DFT results

Formula & Space group & Theory & Volume [Å³/atom] \\
\hline
orthorhombic Ba1 O5 Zn4 & #31 & DFT-r2SCAN & 12.8 \\
tetragonal Ag1 Fe1 & #123 & DFT-r2SCAN & 14.9 \\
triclinic Bi2 Fe1 O6 Pd1 & #1 & r2SCAN+U+rVV10 & 12.7 \\
AlVO3 & P-1 & r2SCAN+U & 10.4 \\